DFT results

Cr2ZrO7 in Pnnm was studied in r²SCAN+U, where its intraband plasma frequency equals 0.49 eV, its rms electron group velocity at E_F equals 1.28 ×10⁵ m/s, its ρλ equals 315 ×10⁻¹⁶ Ω m², its min. plasma freq. equals 0.24 eV, its max. plasma freq. equals 0.65 eV and its resistivity × MFP along the best axis equals 197 ×10⁻¹⁶ Ω m².

LaZr2 in Cmcm, no. 63 was studied in r²SCAN, where its orbital-resolved DOS at E_F for La 5d (eV⁻¹ per La atom) equals 0.60, its orbital-resolved DOS at E_F for La 4f (eV⁻¹ per La atom) equals 0.090 and its orbital-resolved DOS at E_F for Zr 4d (eV⁻¹ per Zr atom) equals 0.51.